Computed values

| formula | case | theory | remark | pre-reaction adsorption energy, negative when bound [eV] | reaction energy ΔE, separated reactants → product [eV] |
|---|---|---|---|---|---|
| otherwise H-covered Si(001)-2×1 with rebonded SB steps | reaction GeH4(g) → GeH3* + H* (dissociative adsorption) at the two atoms of the upper terrace's last dimer (bare Si and bare Si), 4.73 nm² cell | HSE06-D3(BJ)//r²SCAN+rVV10 with a CCSD(T) cluster correction | not checked against measurements | -0.08 | -2.34 |